{"compound": "4H-SiC", "system": "Mo_i defect, under the most favourable growth conditions for the dopant, Δμ_Mo = -0.3 eV relative to the elemental phase", "method": "r2SCAN with HSE06 band edges", "remark": "a lower state may be missing; an unsure finite-size correction; not checked against measurements", "defect formation energy of the +4 charge state for EF at the valence band edge [eV]": 5.49, "defect formation energy of the +3 charge state for EF at the valence band edge [eV]": 5.51}
{"compound": "solid Ru(C12H13)(C5Me5) (C12H13 has SMILES CC1(C)C=CC=C2C=CC=C[C-]21)", "system": "molecular crystal, space group P21/c, Z = 4 in the primitive cell", "method": "rev-vdW-DF2", "average Ru–C bond length [Å]": 2.207, "min. intermol. C-H dist. [Å]": 2.68, "shortest intermolecular H···H distance [Å]": 2.29, "shortest intermolecular C···C distance [Å]": 3.48}
{"compound": "bixbyite In2O3", "space_group": "Ia-3", "system": "Bi on In's site, on the In site with 6 O neighbours at a mean 2.19 Å, net spin 0 μB at charge +2 and 1 μB at charge +1, in a metastable form at charge +2", "method": "HSE06", "remark": "from an extrapolated curve; such barriers missed their lab check, and real ones can be far lower", "Eb,n (classical, CC diagram, q = +2 before capture) [eV]": 0.00, "Marcus barrier for conduction-band electron capture by the +2 charge state [eV]": 0.00}
{"compound": "BN", "space_group": "F-43m", "system": "Tl on B's site at the intrinsic stacking fault on (111), charge 0", "method": "r2SCAN", "remark": "not checked against measurements", "segregation energy at the site closest to the fault plane (negative = bound) [eV]": -0.566, "Δγ per 1% of sites (dilute random solution estimate) [mJ/m²]": -14.4}
{"compound": "wurtzite AlN with 8.33% Mg and 8.33% Si on the cation sublattice", "system": "cell and ions relaxed to zero stress, single Al40Mg4Si4N48 SQS cell", "method": "LDA", "low-frequency dielectric constant for E ⊥ c, clamped cell": 8.26, "ε∥(0) for E ∥ c at fixed strain": 9.73}
{"compound": "CaNiIn2", "space_group": "Cmcm", "system": "structure optimized with r2SCAN, axes chosen so that b > c > a", "method": "r2SCAN + SOC", "average carrier speed at the Fermi level [×10⁵ m/s]": 6.32}
{"compound": "In-Ga-Zn oxide (amorphous, 2:2:1 metal atomic ratio)", "system": "O atom (neighbours Ga at 1.81 Å (which has 4 O), In at 2.01 Å (5 O), Zn at 2.07 Å (4 O)), defect-free, melt-quenched sample 4", "method": "r2SCAN", "remark": "not checked against measurements; a learned potential made the glass", "O 1s binding energy shift in the initial-state approximation, relative to the O mean in the pristine film [eV]": -0.17}
{"compound": "the reaction CH3CH(CH2)NCHCNC(CH2)CH3* → CH3CH(CH2)NCHCNC(CH2)CH2* + H* on Ni-terminated δ-Ni2Si(100) (axes b < a < c)", "method": "r2SCAN+rVV10//rev-vdW-DF2", "remark": "the same calculation in rev-vdW-DF2 missed its lab check", "ETS − EIS, with the adsorbed reactant as initial state [eV]": 0.89}
{"compound": "strained Si(001)-2x1:H (+3.0% in-plane, negative for compression)", "system": "reaction H* + H* → H2(g) (recombinative desorption) with one atom from each of two neighbouring top atoms that aren't dimerised (SiH-H and SiH-H), 2.51 nm² simulation cell", "method": "RPBE//r2SCAN+rVV10", "remark": "r2SCAN+rVV10 missed its lab check on barriers; a lower path may exist", "Ea [eV]": 2.59, "activation energy of the reverse reaction starting from the adsorbed products [eV]": 2.60}
{"compound": "substrate-free ZrO2 film with a thickness of 8 cation layers, cut parallel to the (011) plane of the polar Pca21 crystal", "system": "polar c axis, +1.5% in-plane biaxial strain, unpassivated, face labels refer to the polarization before relaxation", "method": "r2SCAN+rVV10", "remark": "not checked against measurements", "energy of the equally strained parent crystal relative to the unstrained bulk monoclinic (P21/c) phase [meV per cation]": 51.0}
{"compound": "CH3 adsorbate on the CoSi(100) slab with mixed Co–Si termination and a pre-existing O adlayer of 7.7 atoms/nm²", "system": "periodic surface cell of 1.17 square nanometres", "method": "r2SCAN+rVV10//rev-vdW-DF2", "remark": "the same calculation in rev-vdW-DF2 missed its lab check on clean surfaces; the surface itself rearranges; the energy of spin polarization is rev-vdW-DF2's; the layer rearranges into a lower form than its reference; the layer has a lower arrangement that the search missed; the slab's lower magnetic state isn't used", "adsorption energy E_ads (negative = bound) [eV]": -2.79, "change in adsorption energy relative to the clean surface (positive = weaker binding) [eV]": -0.52}
{"compound": "V_O-2H complex in a-GaZnO with Ga:Zn = 2:1", "method": "DD-PBE0", "remark": "a learned potential made the glass; not checked against measurements", "spread (1σ) of the +2/0 defect transition level over sites [eV]": 0.26, "site-to-site variation (standard deviation) of the +2/0 level, after any energetically favorable hop at each charge [eV]": 0.34}
{"compound": "amorphous AlN", "system": "reaction Al-N + HF → Al-F + H-N of one molecule with one Al-N bond, at one 1.86 Å bond picked for a low product, with the attacked Al bonded to 4 N, and the leaving N to 4 Al at angles of 94°, 101° and 139° to the bond", "method": "r2SCAN+rVV10", "remark": "a learned potential made the glass", "calculated Eg(Γ) before the molecule arrives [eV]": 2.92}
{"compound": "gas-phase dissociation Ti(C5Me5)(OMe)2⁺ → Ti(C5Me5)(OMe)⁺ + OCH3", "method": "ωB97M-V//ωB97X-D3(BJ)", "remark": "not checked against measurements", "0 K dissociation energy [eV]": 3.91}
{"compound": "In-Ga-Zn oxide (amorphous, 1:1:2 metal atomic ratio)", "system": "In atom (with a share of the trapped electrons; neighbours O at 2.08, 2.31, 2.38 and 2.38 Å; nearest metal Zn at 2.53 Å; 2.63 Å from the defect) at an O vacancy (charge 0; the missing O was bonded to 2 In and 2 Zn; nearest metals Zn at 1.7 Å, In at 2.2 Å, In at 2.6 Å, Zn at 3.0 Å and Ga at 3.1 Å)", "method": "r2SCAN ΔSCF", "remark": "not checked against measurements; a learned potential made the glass", "XPS chemical shift ΔEb of the In 3d level relative to its mean in the defect-free film [eV]": -0.40}
{"compound": "C diffusion in bulk hcp Ru", "method": "RPBE", "remark": "the same calculation in r2SCAN missed its lab check", "migration barrier of the interstitial C [eV]": 1.39}